Calculated properties

We ran r²SCAN+rVV10 on the reaction Al* + F* + HI(g) → AlI* + HF(g) at a top Al atom (originally bonded to 2 O and 2 F) on amorphous Al2O3 with 7.2 F/nm² (1.11 nm² slab cell) (remark: not checked against measurements; one patch of a glass that a learned potential made; the surface is metastable, as it has a lower form) and found that its reaction energy of the ligand's uptake is 0.37 eV. We ran RPBE//r²SCAN+rVV10 on the reaction Hf(acnac)2* + Hacnac(g) → Hf(acnac)3* + H* (on O) (acnac = 4-iminopent-2-en-2-olate) at a top Hf atom (originally bonded to 5 O) on pristine amorphous HfO2 surface (1.19 nm² slab cell) (remark: not checked against measurements; a state may be metastable; crowded by its periodic images; one patch of a glass that a learned potential made) and found that its reaction energy of the ligand's uptake is -0.18 eV. We ran rev-vdW-DF2//r²SCAN+rVV10 on the reaction Zr(CH3)2* + F* + Al(CH3)3(g) → Zr(CH3)3* + AlF(CH3)2(g) at the added Zr atom (originally bonded to 6 F) on β-ZrF4(100) slab with one ZrF4 unit added (1.54 nm² slab cell) (remark: not checked against measurements) and found that its reaction energy of the ligand's uptake is 0.37 eV. When the reaction Zr(acac)3* + F* + Hacac(g) → Zr(acac)4* + HF(g) at a top Zr atom (originally bonded to already come out onto the surface, 6.4 Å from its site, and has 6 F) on fluorinated (-111) facet of m-ZrO2 carrying 18.0 F per square nanometre (rebuilt surface structure, A_cell = 1.33 nm²) is calculated with rev-vdW-DF2//r²SCAN+rVV10 (remark: not checked against measurements; a state may be metastable; crowded by its periodic images; includes a rearrangement of the surface; the surface has many rebuilt forms, and lower ones may exist; the surface is metastable, as it has a lower form), the reaction energy of the ligand's uptake is 0.72 eV. We ran HSE06-D3(BJ)//r²SCAN+rVV10 on the reaction Al(py)* + pyridine(g) → Al(py)2* (py = pyridine) at a top Al atom (originally bonded to 5 F) on five-coordinate site of α-AlF3(01-12) (1.92 nm² slab cell) (remark: not checked against measurements; a state may be metastable) and found that its reaction energy of the ligand's uptake is 0.79 eV. We ran RPBE//r²SCAN+rVV10 on the reaction Zn* + F* + Hacnac(g) → Zn(acnac)* + HF(g) (acnac = 4-iminopent-2-en-2-olate) at a top Zn atom (originally bonded to 4 F and 1 O) on fluorinated wz-ZnO(10-10), 11.9 F nm⁻² (1.34 nm² slab cell) (remark: not checked against measurements; the surface is metastable, as it has a lower form) and found that its reaction energy of the ligand's uptake is 0.94 eV. When the reaction Ga* + F* + Hhfac(g) → Ga(hfac)* + HF(g) at the added Ga atom (originally bonded to 6 F) on GaF3(01-12) with one added GaF3 unit (2.01 nm² cell) is calculated with rev-vdW-DF2//r²SCAN+rVV10 (remark: not checked against measurements), the reaction energy of the ligand's uptake is -0.48 eV. When the reaction Hf* + F* + Sn(acac)2(g) → Hf(acac)* + SnF(acac)(g) at a top Hf atom (originally bonded to 6 F) on HfF4(100) facet (1.52 nm² slab cell) is calculated with RPBE//r²SCAN+rVV10 (remark: not checked against measurements), the reaction energy of the ligand's uptake is -0.65 eV. When the reaction Zr* + PMe3(g) → Zr(PMe3)* at a top Zr atom (originally bonded to 6 F) on (-111) surface of β-ZrF4 (1.80 nm² slab cell) is calculated with rev-vdW-DF2//r²SCAN+rVV10 (remark: not checked against measurements; a state may be metastable), the reaction energy of the ligand's uptake is -1.03 eV. We ran HSE06-D3(BJ)//r²SCAN+rVV10 on the reaction Y(acac)* + F* + Sn(acac)2(g) → Y(acac)2* + SnF(acac)(g) at a top Y atom (originally bonded to 8 F) on YF3(010) facet (1.66 nm² slab cell) (remark: not checked against measurements; a state may be metastable) and found that its reaction energy of the ligand's uptake is -0.20 eV. When the reaction Mg(acac)* + F* + Sn(acac)2(g) → Mg(acac)2* + SnF(acac)(g) at a top Mg atom (originally bonded to 5 F) on MgF2(110) (1.58 nm² cell) is calculated with ωB97M-V//r²SCAN+rVV10 (remark: not checked against measurements; a state may be metastable), the reaction energy of the ligand's uptake is -0.06 eV.